Computed values

With GAM, we obtain for a neutral vacant N site (next to 4 Hf and 2 Nb) in Hf2Nb2CN3 in P4/mmm, tetragonal (pure-element reservoirs, 32-atom supercell) (remark: doubtful: it includes the strain energy of another functional's geometry) a defect formation energy of 0.92 eV.
With GAM, we obtain for a neutral Ti-on-Zn antisite in TiNbZn4 in F-43m, cubic (pure-element reservoirs, 24-atom supercell) (remark: doubtful: it includes the strain energy of another functional's geometry) a defect formation energy of 0.77 eV.
Calculations on a neutral F vacancy (2-fold site) in PdHF6 in C2/m (32-atom cell, from the pure elements) with r²SCAN-L (remark: doubtful: it includes the strain energy of another functional's geometry) yield a defect formation energy of 2.29 eV.
Calculations on a neutral vacant Ta site (site 1 of 2) in Ta3Mo in Immm, orthorhombic (36-atom host supercell, Ta-rich regime) with DFT-PBEsol (remark: doubtful) yield a defect formation energy of 4.42 eV.
With DFT-PBEsol, we obtain for a neutral Sb-on-Ga antisite (site 2 of 3) in ordered In0.4Ga0.6As0.2Sb0.8 in Cm, monoclinic (pure-element reservoirs, 30-atom supercell) a defect formation energy of 1.61 eV.
Calculations on a neutral vacant Al site in LaZnAl in C2/m, monoclinic (pure-element reservoirs, 24-atom supercell) with PET-OMAD-S (machine-learned potential) yield a defect formation energy of 1.38 eV.
Calculations on a neutral vacant Al site (next to 2 As and 2 P) in ordered In0.4Al0.6P0.4As0.6 in Cm, monoclinic (pure-element reservoirs, 30-atom supercell) with DFT-r2SCAN (remark: doubtful) yield a defect formation energy of 4.87 eV.
With DFT-r2SCAN, we obtain for a neutral Zn vacancy (site 6 of 6) in Zn3S2Se in Pm (24-atom cell, from the pure elements) a defect formation energy of 4.24 eV.
Calculations on a neutral vacant Zr site (20-fold site) in ZrFeCo2 in C2/m, monoclinic (pure-element reservoirs, 36-atom supercell) with r²SCAN+rVV10 (remark: doubtful: it includes the strain energy of another functional's geometry) yield a defect formation energy of 3.55 eV.
Calculations on the neutral H interstitial in Cd4Zn2Se5Te in Cm, monoclinic (pure-element reservoirs, 36-atom supercell) with rev-vdW-DF2 (remark: doubtful: it includes the strain energy of another functional's geometry) yield a defect formation energy of 2.00 eV.
Calculations on a neutral vacant Hf site (next to 12 Co, 3 Cr and 1 Hf) in Hf3CrCo8 in R3m, rhombohedral (pure-element reservoirs, 36-atom supercell) with r²SCAN+rVV10 (remark: doubtful: it includes the strain energy of another functional's geometry) yield a defect formation energy of 4.12 eV.
With PET-OMat-S (machine-learned potential), we obtain for a neutral H interstitial in MgCd3O4 in Cmmm (32-atom cell, from the pure elements) a defect formation energy of 0.66 eV.